Simulation summary

- Mg3Pt2 (#71): r²SCAN number of electrons in occupied 5d states per Pt atom 9.4, platinum 5d band centre (filled states only, Fermi level at zero) -3.37 eV